DFT results

With HSE06, we obtain for Y4As3Bi (space group Cmmm) a calculated VBM–CBM gap of 0.00 eV.